Calculated properties

Q: What does hybrid DFT (HSE06) give for NiB2O4 (C2/c)?
A: The calculated lowest direct bandgap is 5.45 eV.

Task: estimate the r²SCAN+rVV10 result for triclinic potassium titanium vanadium oxide (KTi₂VO₆) (No. 2).
Answer: ΔHf -3.03 eV atom⁻¹

Task: estimate the DFT (r2SCAN) result for orthorhombic iron zinc carbide (Fe₈Zn₂C) (No. 65).
Answer: ΔHf 0.07 eV atom⁻¹

Task: estimate the DFT-PBEsol result for TiNiP (Pnma).
Answer: ΔHf -1.18 eV atom⁻¹

Q: What does G0W0 with the Bethe-Salpeter equation (from r²SCAN) give for tetragonal calcium silicon nitride (No. 122)?
A: The lowest direct exciton energy (G0W0+BSE) is 5.82 eV and the calculated exciton binding energy Eb accounted for in the optical band gap is 0.57 eV.

Task: estimate the r²SCAN+rVV10 result for Rb2NaLiTe2 (P-4m2).
Answer: magnetic moment per atom 0.00 μ_B/atom

Q: What does DFT (r2SCAN) give for trigonal zinc thioaluminate (No. 156)?
A: The clamped-ion permittivity ε∞ computed with the r2SCAN functional is 5.60.

Task: estimate the r²SCAN+rVV10 result for orthorhombic magnesium platinum oxide (MgPt₃O₆) (No. 65).
Answer: magnetic moment per atom 0.00 μ_B/atom

Q: What does DFT (r2SCAN) give for tetragonal potassium ruthenium tantalum oxide (K₂RuTaO₆) (No. 123)?
A: The highest magnetic moment on any atom is 1.28 μ_B, the saturation magnetic polarisation Js is 0.00 T and the energy change from FM to the most stable non-FM ordering is -278 meV per magnetic atom.

Task: estimate the DFT (r2SCAN) result for Mn3CoNi2Sb3 (P3m1).
Answer: highest magnetic moment on any atom 3.86 μ_B, saturation magnetic polarisation Js 0.86 T, abs(P(EF)) 62 % and energy change from FM to the most stable non-FM ordering 30 meV per magnetic atom

Q: What does r²SCAN+U+rVV10 give for monoclinic zirconium titanium chloride (ZrTi₂Cl₆) (No. 12)?
A: The cell volume per atom is 22.9 Å3/atom.

Q: What does r²SCAN+rVV10 give for orthorhombic (C₂H₈N)₂(Br₂)Br₂ (No. 53)?
A: The density ρ is 2.26 g/cm3, the energy above the lowest-energy combination of other phases is 81 meV atom⁻¹ and the energy of cohesion is 3.53 eV atom⁻¹.